Calculated properties

Hole carriers in Ag2Ga2GeO6 [C2/m] was studied in HSE06+SOC, where its Seebeck coefficient α for a doping density of 1e+18/cm³ at 900 K equals 747 μV/K, its Seebeck coefficient α for a doping density of 1e+19/cm³ at 900 K equals 548 μV/K, its Seebeck coefficient α for a doping density of 1e+20/cm³ at 900 K equals 350 μV/K and its Seebeck coefficient α for a doping density of 1e+21/cm³ at 900 K equals 155 μV/K.

Within r2SCAN+rVV10, BaMgSe2 [Pnma] is found to have a gravimetric heat capacity at constant volume (298 K) of 0.299 J/g·K.

trirutile magnesium ditantalate was studied in DFT-r2SCAN, where its orientation-averaged linear expansion coefficient α(300 K) equals 6.9 10⁻⁶/K, its average linear CTE (300–1000 K) equals 8.2 10⁻⁶/K, its direction-averaged linear thermal expansivity at 300 K from a full quasi-harmonic calculation equals 7.4 10⁻⁶/K, its Gruneisen constant at 300 K equals 1.45, its (∂P/∂T)_V at 300 K equals 3.9 MPa/K and its zero-point volume expansion equals 0.65 % of volume.

Within r2SCAN+rVV10, ordered CdTe0.25Se0.75 [Pmm2] is found to have a percent change in lattice parameter a per 1% change in volume of 0.32, a relative change in lattice constant b (%) for a volume expansion of 1% of 0.33 and a linear strain along c (%) per 1% increase in volume of 0.35.

Within DFT-HSE06, SiO2 (silicon(IV) oxide) [I-42d] is found to have an ε_inf of 2.12, a refr. index of 1.46, a double refraction of 0.003, a normal-incidence reflectance below the band gap of 0.034 and an electronic polarisability of 2.90 Å³ per formula unit. In the lab, SiO2 (amorphous) shows an electronic permittivity of 2.25. In the lab, SiO2 (amorphous, fused quartz) shows a refractive index of 1.46 (visible). In the lab, SiO2 (quartz (amethyst), P3121) shows a size of the birefringence of 0.009 (single crystal).

Within DFT-r2SCAN, Sr2YBiO6 [P21/c] (at 300 K) is found to have a median phonon MFP for thermal transport of 45 nm, a median speed of heat-carrying phonons of 3.0 km/s and a median lifetime of the phonons responsible for heat conduction of 12 ps.

Holes in IrBi2 [P21/c] was studied in HSE06+SOC, where its Seebeck coefficient α for a doping density of 1e+18/cm³ at 300 K equals 69 μV/K, its Seebeck coefficient α for a doping density of 1e+19/cm³ at 300 K equals 250 μV/K, its Seebeck coefficient α for a doping density of 1e+20/cm³ at 300 K equals 133 μV/K and its Seebeck coefficient α for a doping density of 1e+21/cm³ at 300 K equals 54 μV/K.

Within PBEsol+SOC, D023 hafnium trialuminide is found to have a room-temperature resistivity of 12.0 μΩ-cm. In the lab, HfAl3 (I4/mmm) shows a resistivity of 16.8 μΩ cm (293 K).